Calculated properties

r²SCAN gives cleavage along a (0001) plane decorated with H interstitials in elemental ruthenium (space group P6$_{3}$/mmc) (H areal density 7.9 nm⁻², i.e. 1 per 2 in-plane primitive cells, uncharged cell, interlayer spacing 2.13 Å at the cut) a cohesive stress at a rigid separation of 0.25 Å of 28.0 GPa, a cohesive stress at a rigid separation of 0.45 Å of 33.6 GPa, a cohesive stress at a rigid separation of 0.52 Å of 33.8 GPa, a cohesive stress at a rigid separation of 0.65 Å of 33.0 GPa, a cohesive stress at a rigid separation of 0.9 Å of 28.3 GPa and a cohesive stress at a rigid separation of 1.4 Å of 16.1 GPa. r²SCAN predicts that cleavage along the (0001) plane of niobium disilicide (space group P6$_{2}$22) (C40 phase, cleavage at an interlayer spacing of 2.19 Å, mixed Nb/Si termination on both faces) (remark: r2SCAN probably overstates the clean faces' magnetism) has a cohesive stress at a rigid separation of 0.15 Å of 20.6 GPa, a cohesive stress at a rigid separation of 0.3 Å of 31.8 GPa, a cohesive stress at a rigid separation of 0.45 Å of 36.4 GPa, a cohesive stress at a rigid separation of 0.54 Å of 37.0 GPa, a cohesive stress at a rigid separation of 0.6 Å of 36.8 GPa and a cohesive stress at a rigid separation of 0.8 Å of 33.8 GPa. r²SCAN predicts that cleavage along the (001) plane of Ag$_{3}$Sn (space group Pmmn) (D0a structure, b shortest and a longest axis, split between atomic layers 1.75 Å apart, each fracture surface with an outer layer of Ag and Sn) has a cohesive stress at a rigid separation of 1.4 Å of 5.21 GPa, a cohesive stress at a rigid separation of 1.9 Å of 3.06 GPa, a cohesive stress at a rigid separation of 2.6 Å of 1.36 GPa and a cohesive stress at a rigid separation of 3.6 Å of 0.53 GPa. r²SCAN gives cleavage on the (100) plane of SiO2 (space group P42/mnm) (rutile-type structure, cut between atomic planes 0.47 Å apart, with O outermost on both sides) a cohesive stress at a rigid separation of 0.15 Å of 28.1 GPa, a cohesive stress at a rigid separation of 0.3 Å of 40.8 GPa, a cohesive stress at a rigid separation of 0.45 Å of 43.5 GPa, a cohesive stress at a rigid separation of 0.6 Å of 40.6 GPa, a cohesive stress at a rigid separation of 0.8 Å of 32.8 GPa and a cohesive stress at a rigid separation of 1.05 Å of 22.3 GPa.